DFT results

AgScSnO4 in I-4 by WC → electron effective mass m* 0.57 m0
Sc4AsSbPBi in P2/m by r²SCAN → atomic volume 23.0 Å^3/atom